Relaxed structures from a DFT study of Ti(cyclo[CCHCHCHCH]) adsorbed on Si/Ti-terminated Ti5Si3(0001)

They can include metastable forms and reference structures, such as a clean host or a free molecule. Learned potentials proposed many of the starting structures, and made any amorphous part.

A slab (C5H4Si36Ti55, net moment 1.3 μB), relaxed in rev-vdW-DF2 with the first 48 atoms held:
100
Lattice="12.894 0 0 -6.447 11.1665 0 0 0 25" pbc="T T F"
Si 6.447 0.807 6
Si 2.525 1.458 6
Si 10.369 1.458 6
Ti 0 1.858 6
Ti 4.838 2.793 6
Ti 8.056 2.793 6
Si 0 4.529 6
Si 3.922 5.18 6
Si 8.972 5.18 6
Ti 6.447 5.58 6
Ti -1.609 6.515 6
Ti 1.609 6.515 6
Si 6.447 8.251 6
Si -2.525 8.902 6
Si 2.525 8.902 6
Ti 0 9.303 6
Ti -4.838 10.237 6
Ti 4.838 10.237 6
Ti 4.298 0 7.276
Ti 8.596 0 7.276
Ti -2.149 3.722 7.276
Ti 2.149 3.722 7.276
Ti -4.298 7.444 7.276
Ti 4.298 7.444 7.276
Ti 1.609 0.929 8.552
Ti 11.285 0.929 8.552
Ti 6.447 1.864 8.552
Si 3.922 2.264 8.552
Si 8.972 2.264 8.552
Si 0 2.915 8.552
Ti 4.838 4.651 8.552
Ti 8.056 4.651 8.552
Ti 0 5.586 8.552
Si -2.525 5.987 8.552
Si 2.525 5.987 8.552
Si 6.447 6.637 8.552
Ti -1.609 8.373 8.552
Ti 1.609 8.373 8.552
Ti 6.447 9.308 8.552
Si -3.922 9.709 8.552
Si 3.922 9.709 8.552
Si 0 10.36 8.552
Ti 4.298 0 9.829
Ti 8.596 0 9.829
Ti -2.149 3.722 9.829
Ti 2.149 3.722 9.829
Ti -4.298 7.444 9.829
Ti 4.298 7.444 9.829
Ti 7.99 2.829 11.025
Si 6.438 0.77 11.144
Si 2.546 1.469 11.107
Si 10.333 1.467 11.111
Ti -0.004 1.857 11.134
Ti 4.849 2.804 11.085
Si 0.021 4.517 11.058
Si 3.877 5.192 11.099
Si 8.977 5.208 11.083
Ti 6.426 5.551 11.057
Ti -1.593 6.527 11.118
Ti 1.581 6.534 11.071
Si 6.452 8.202 11.109
Si -2.554 8.919 11.099
Si 2.551 8.901 11.07
Ti -0.001 9.264 11.082
Ti -4.871 10.248 11.091
Ti 4.865 10.238 11.089
Ti -2.109 3.771 12.388
Ti -4.263 7.435 12.546
Ti 4.286 7.445 12.538
Ti 2.154 11.069 12.504
Ti 2.116 3.696 12.563
Ti -2.161 11.154 12.557
Si 9.054 2.201 13.34
Ti 1.611 0.924 13.493
Ti 11.318 0.89 13.478
Ti 8.098 4.607 13.497
Ti 4.826 4.652 13.458
Ti -0.015 5.557 13.463
Ti -1.603 8.374 13.476
Ti 1.608 8.375 13.459
Ti 6.451 9.281 13.485
Ti 6.532 1.927 13.576
Si 6.461 6.594 13.608
Si 3.986 2.275 13.673
Si 2.49 5.988 13.651
Si -3.956 9.72 13.694
Si 3.96 9.705 13.715
Si -0.001 10.347 13.676
Si -0.042 2.892 13.822
Si -2.511 5.988 13.782
Ti 10.49 3.653 14.966
C 8.263 2.842 15.157
H 7.726 5.036 15.611
H 9.252 0.917 15.829
C 8.389 4.165 15.787
C 9.137 1.99 15.98
C 9.255 4.084 16.914
C 9.715 2.746 17.028
H 9.494 4.91 17.582
H 10.387 2.361 17.792

A slab (C5H4Si36Ti55, net moment 4.1 μB), relaxed in rev-vdW-DF2 with the first 48 atoms held:
100
Lattice="12.894 0 0 -6.447 11.1665 0 0 0 25" pbc="T T F"
Si 6.447 0.807 6
Si 2.525 1.458 6
Si 10.369 1.458 6
Ti 0 1.858 6
Ti 4.838 2.793 6
Ti 8.056 2.793 6
Si 0 4.529 6
Si 3.922 5.18 6
Si 8.972 5.18 6
Ti 6.447 5.58 6
Ti -1.609 6.515 6
Ti 1.609 6.515 6
Si 6.447 8.251 6
Si -2.525 8.902 6
Si 2.525 8.902 6
Ti 0 9.303 6
Ti -4.838 10.237 6
Ti 4.838 10.237 6
Ti 4.298 0 7.276
Ti 8.596 0 7.276
Ti -2.149 3.722 7.276
Ti 2.149 3.722 7.276
Ti -4.298 7.444 7.276
Ti 4.298 7.444 7.276
Ti 1.609 0.929 8.552
Ti 11.285 0.929 8.552
Ti 6.447 1.864 8.552
Si 3.922 2.264 8.552
Si 8.972 2.264 8.552
Si 0 2.915 8.552
Ti 4.838 4.651 8.552
Ti 8.056 4.651 8.552
Ti 0 5.586 8.552
Si -2.525 5.987 8.552
Si 2.525 5.987 8.552
Si 6.447 6.637 8.552
Ti -1.609 8.373 8.552
Ti 1.609 8.373 8.552
Ti 6.447 9.308 8.552
Si -3.922 9.709 8.552
Si 3.922 9.709 8.552
Si 0 10.36 8.552
Ti 4.298 0 9.829
Ti 8.596 0 9.829
Ti -2.149 3.722 9.829
Ti 2.149 3.722 9.829
Ti -4.298 7.444 9.829
Ti 4.298 7.444 9.829
Ti -0.021 1.831 11.029
Ti -4.889 10.256 11.045
Si 6.464 0.79 11.06
Si 2.522 1.481 11.061
Si 10.321 1.473 11.12
Ti 4.846 2.795 11.126
Ti 8.022 2.809 11.076
Si 0.005 4.476 11.132
Si 3.9 5.188 11.085
Si 8.991 5.175 11.06
Ti 6.446 5.536 11.076
Ti -1.581 6.514 11.094
Ti 1.583 6.525 11.093
Si -2.562 8.908 11.108
Si 2.567 8.922 11.138
Ti 0.003 9.29 11.12
Ti 4.864 10.258 11.058
Si 6.439 8.209 11.196
Ti 4.324 0.05 12.382
Ti 2.217 3.708 12.54
Ti 10.699 3.737 12.538
Ti 8.613 7.317 12.504
Ti 4.293 7.377 12.545
Ti 2.095 11.159 12.563
Ti 1.602 0.869 13.442
Ti 11.385 0.853 13.435
Si -3.833 9.617 13.355
Ti 6.443 1.843 13.467
Si 0.007 2.958 13.5
Ti 4.86 4.627 13.469
Ti 8.043 4.627 13.453
Ti 0.007 5.599 13.491
Ti -1.585 8.337 13.471
Ti 1.575 8.34 13.489
Si 3.9 9.657 13.547
Si 8.965 2.247 13.667
Si 2.498 5.984 13.714
Si 6.448 6.609 13.667
Si 3.92 2.233 13.817
Si -2.485 5.982 13.75
Ti 6.492 9.403 13.765
Si -0.053 10.337 13.823
Ti -2.429 11.039 14.891
C 0.481 0.002 15.246
C -4.705 10.37 15.157
H 0.464 1.107 15.358
C -5.095 9.074 15.706
H -4.426 8.22 15.779
C 5.901 10.367 15.859
C 6.443 9.078 16.116
H 4.945 10.74 16.224
H 5.91 8.244 16.567

A slab (C5H4Si36Ti55, net moment 5.2 μB), relaxed in rev-vdW-DF2 with the first 48 atoms held:
100
Lattice="12.894 0 0 -6.447 11.1665 0 0 0 25" pbc="T T F"
Si 6.447 0.807 6
Si 2.525 1.458 6
Si 10.369 1.458 6
Ti 0 1.858 6
Ti 4.838 2.793 6
Ti 8.056 2.793 6
Si 0 4.529 6
Si 3.922 5.18 6
Si 8.972 5.18 6
Ti 6.447 5.58 6
Ti -1.609 6.515 6
Ti 1.609 6.515 6
Si 6.447 8.251 6
Si -2.525 8.902 6
Si 2.525 8.902 6
Ti 0 9.303 6
Ti -4.838 10.237 6
Ti 4.838 10.237 6
Ti 4.298 0 7.276
Ti 8.596 0 7.276
Ti -2.149 3.722 7.276
Ti 2.149 3.722 7.276
Ti -4.298 7.444 7.276
Ti 4.298 7.444 7.276
Ti 1.609 0.929 8.552
Ti 11.285 0.929 8.552
Ti 6.447 1.864 8.552
Si 3.922 2.264 8.552
Si 8.972 2.264 8.552
Si 0 2.915 8.552
Ti 4.838 4.651 8.552
Ti 8.056 4.651 8.552
Ti 0 5.586 8.552
Si -2.525 5.987 8.552
Si 2.525 5.987 8.552
Si 6.447 6.637 8.552
Ti -1.609 8.373 8.552
Ti 1.609 8.373 8.552
Ti 6.447 9.308 8.552
Si -3.922 9.709 8.552
Si 3.922 9.709 8.552
Si 0 10.36 8.552
Ti 4.298 0 9.829
Ti 8.596 0 9.829
Ti -2.149 3.722 9.829
Ti 2.149 3.722 9.829
Ti -4.298 7.444 9.829
Ti 4.298 7.444 9.829
Si 6.446 0.772 11.086
Si 2.562 1.469 11.106
Si 10.34 1.477 11.106
Ti 0.003 1.853 11.13
Ti 4.865 2.807 11.057
Ti 8.033 2.807 11.068
Si -0.02 4.52 11.065
Si 9.012 5.196 11.104
Ti 6.466 5.546 11.077
Ti -1.59 6.545 11.076
Ti 1.583 6.535 11.073
Si 6.443 8.213 11.105
Si -2.559 8.923 11.09
Si 2.552 8.921 11.092
Ti -0.003 9.27 11.084
Ti -4.87 10.254 11.081
Ti 4.865 10.255 11.087
Si 3.91 5.204 11.15
Ti 2.117 3.748 12.392
Ti -2.119 3.724 12.548
Ti -4.296 7.449 12.534
Ti 4.28 7.46 12.547
Ti -2.138 11.143 12.533
Ti 2.14 11.162 12.542
Ti 6.439 1.916 13.43
Ti 1.587 0.918 13.48
Ti 11.289 0.926 13.48
Ti 8.048 4.657 13.474
Ti -0.016 5.583 13.464
Ti -1.617 8.384 13.469
Ti 1.603 8.393 13.462
Ti 6.442 9.302 13.483
Si 3.877 2.259 13.56
Si 8.95 2.282 13.647
Si 2.467 6.003 13.64
Ti 4.813 4.655 13.737
Si -2.51 6.002 13.658
Si 6.442 6.626 13.655
Si -3.95 9.724 13.676
Si 3.946 9.736 13.69
Si -0.003 10.341 13.688
Si 0.013 2.909 13.794
Ti 2.176 3.775 15.059
C 4.241 4.33 15.796
H 3.343 6.353 16.237
H 4.408 2.119 16.256
C 3.907 3.068 16.435
C 3.343 5.282 16.424
C 2.798 3.231 17.296
C 2.44 4.612 17.282
H 1.627 5.066 17.847
H 2.305 2.451 17.874

A slab (C5H4Si36Ti55, net moment 3.9 μB), relaxed in rev-vdW-DF2 with the first 48 atoms held:
100
Lattice="12.894 0 0 -6.447 11.1665 0 0 0 25" pbc="T T F"
Si 6.447 0.807 6
Si 2.525 1.458 6
Si 10.369 1.458 6
Ti 0 1.858 6
Ti 4.838 2.793 6
Ti 8.056 2.793 6
Si 0 4.529 6
Si 3.922 5.18 6
Si 8.972 5.18 6
Ti 6.447 5.58 6
Ti -1.609 6.515 6
Ti 1.609 6.515 6
Si 6.447 8.251 6
Si -2.525 8.902 6
Si 2.525 8.902 6
Ti 0 9.303 6
Ti -4.838 10.237 6
Ti 4.838 10.237 6
Ti 4.298 0 7.276
Ti 8.596 0 7.276
Ti -2.149 3.722 7.276
Ti 2.149 3.722 7.276
Ti -4.298 7.444 7.276
Ti 4.298 7.444 7.276
Ti 1.609 0.929 8.552
Ti 11.285 0.929 8.552
Ti 6.447 1.864 8.552
Si 3.922 2.264 8.552
Si 8.972 2.264 8.552
Si 0 2.915 8.552
Ti 4.838 4.651 8.552
Ti 8.056 4.651 8.552
Ti 0 5.586 8.552
Si -2.525 5.987 8.552
Si 2.525 5.987 8.552
Si 6.447 6.637 8.552
Ti -1.609 8.373 8.552
Ti 1.609 8.373 8.552
Ti 6.447 9.308 8.552
Si -3.922 9.709 8.552
Si 3.922 9.709 8.552
Si 0 10.36 8.552
Ti 4.298 0 9.829
Ti 8.596 0 9.829
Ti -2.149 3.722 9.829
Ti 2.149 3.722 9.829
Ti -4.298 7.444 9.829
Ti 4.298 7.444 9.829
Ti 8.013 2.792 11.018
Si 6.438 0.763 11.139
Si 2.569 1.483 11.13
Si 10.318 1.491 11.131
Ti -0.003 1.819 11.092
Ti 4.879 2.814 11.053
Si 0 4.498 11.091
Si 8.992 5.174 11.076
Ti 6.436 5.561 11.062
Ti -1.589 6.523 11.104
Ti 1.569 6.536 11.072
Si 6.436 8.232 11.096
Si -2.53 8.918 11.061
Si 2.536 8.917 11.065
Ti 0 9.273 11.077
Ti -4.834 10.25 11.12
Ti 4.844 10.266 11.089
Si 3.881 5.2 11.15
Ti -4.266 7.432 12.397
Ti 2.119 3.741 12.543
Ti -2.126 3.774 12.536
Ti 4.226 7.506 12.511
Ti 2.143 11.115 12.539
Ti -2.169 11.113 12.554
Ti 6.439 9.404 13.436
Ti 1.59 0.914 13.488
Ti 11.295 0.927 13.487
Ti 6.453 1.956 13.525
Si 9.014 2.242 13.513
Ti 7.931 4.606 13.491
Ti -0.001 5.585 13.478
Si 6.415 6.767 13.507
Ti -1.613 8.377 13.46
Ti 1.602 8.373 13.455
Si 3.9 2.251 13.565
Ti 4.943 4.603 13.594
Si 2.502 6.001 13.649
Si -0.003 2.885 13.698
Si 3.947 9.735 13.741
Si -0.01 10.353 13.671
Si -2.525 5.997 13.751
Si -3.94 9.679 13.823
Ti 8.429 7.299 14.934
C 6.547 3.744 15.265
C 7.62 4.814 15.532
C 6.795 6.081 15.457
H 6.771 2.717 15.642
C 5.278 4.333 15.804
C 5.415 5.72 15.79
H 4.64 6.45 16.021
H 4.454 3.757 16.222
H 8.317 4.658 16.365

A slab (C5H4Si36Ti55, net moment 3.4 μB), relaxed in rev-vdW-DF2 with the first 48 atoms held:
100
Lattice="12.894 0 0 -6.447 11.1665 0 0 0 25" pbc="T T F"
Si 6.447 0.807 6
Si 2.525 1.458 6
Si 10.369 1.458 6
Ti 0 1.858 6
Ti 4.838 2.793 6
Ti 8.056 2.793 6
Si 0 4.529 6
Si 3.922 5.18 6
Si 8.972 5.18 6
Ti 6.447 5.58 6
Ti -1.609 6.515 6
Ti 1.609 6.515 6
Si 6.447 8.251 6
Si -2.525 8.902 6
Si 2.525 8.902 6
Ti 0 9.303 6
Ti -4.838 10.237 6
Ti 4.838 10.237 6
Ti 4.298 0 7.276
Ti 8.596 0 7.276
Ti -2.149 3.722 7.276
Ti 2.149 3.722 7.276
Ti -4.298 7.444 7.276
Ti 4.298 7.444 7.276
Ti 1.609 0.929 8.552
Ti 11.285 0.929 8.552
Ti 6.447 1.864 8.552
Si 3.922 2.264 8.552
Si 8.972 2.264 8.552
Si 0 2.915 8.552
Ti 4.838 4.651 8.552
Ti 8.056 4.651 8.552
Ti 0 5.586 8.552
Si -2.525 5.987 8.552
Si 2.525 5.987 8.552
Si 6.447 6.637 8.552
Ti -1.609 8.373 8.552
Ti 1.609 8.373 8.552
Ti 6.447 9.308 8.552
Si -3.922 9.709 8.552
Si 3.922 9.709 8.552
Si 0 10.36 8.552
Ti 4.298 0 9.829
Ti 8.596 0 9.829
Ti -2.149 3.722 9.829
Ti 2.149 3.722 9.829
Ti -4.298 7.444 9.829
Ti 4.298 7.444 9.829
Ti 4.869 10.281 11.031
Si 6.445 0.773 11.081
Si 2.551 1.476 11.073
Si 10.335 1.488 11.112
Ti -0.003 1.831 11.055
Ti 4.867 2.802 11.08
Ti 8.021 2.798 11.077
Si -0.001 4.494 11.111
Si 3.896 5.18 11.081
Si 8.993 5.165 11.055
Ti 6.444 5.547 11.093
Ti -1.597 6.528 11.13
Ti 1.589 6.533 11.092
Si -2.56 8.939 11.127
Si 2.58 8.931 11.143
Ti 0.007 9.269 11.07
Ti -4.872 10.26 11.053
Si 6.424 8.233 11.171
Ti 8.589 7.387 12.389
Ti 4.319 0.044 12.532
Ti 8.569 0.033 12.535
Ti 2.162 3.712 12.545
Ti 4.289 7.354 12.534
Ti -2.166 3.75 12.556
Ti 1.555 0.871 13.409
Ti 8.057 4.649 13.448
Ti 11.304 0.87 13.484
Ti 6.444 1.853 13.466
Ti 4.844 4.635 13.463
Ti -0.001 5.571 13.489
Ti -1.574 8.35 13.476
Ti 1.548 8.332 13.465
Si -3.827 9.636 13.485
Si 3.846 9.633 13.459
Si -0.004 2.871 13.627
Si 3.935 2.276 13.704
Si 8.96 2.278 13.68
Si 2.48 5.98 13.718
Si 6.454 6.609 13.693
Si -0.007 10.331 13.683
Si -2.523 6.001 13.808
Ti 6.444 9.363 13.8
Ti -4.348 7.556 14.95
C -5.525 10.729 15.382
H 1.594 0.449 15.48
C 5.936 10.817 15.555
H 11.829 0.596 15.714
C -5.087 9.367 15.659
C 6.596 8.654 16.033
C 5.478 9.519 15.967
H 4.454 9.264 16.232
H 6.52 7.621 16.398
